Calculated properties

At the r2SCAN+rVV10 with HSE06 band edges level, a magnesium-on-aluminum antisite (Mg_Al) in AgMg2AlSe4 in I-42m (remark: further charges may be stable) shows a (0/1−) level relative to the valence band maximum of 0.76 eV and a (0/1−) level's depth below the conduction band minimum of 2.14 eV.